Ga$_3$InP$_3$As [R3m] / HSE06 / calculated maximum bandgap in the neighbourhood of the Fermi energy: 1.172 eV / calculated gap between the highest occupied and lowest unoccupied levels: 1.172 eV
Mo$_2$Ti (110) [I4/mmm], film 11.0 angstroms in thickness / HSE06 / electronic density of states near the Fermi level (within about 0.2 eV): 0.664 states/eV per atom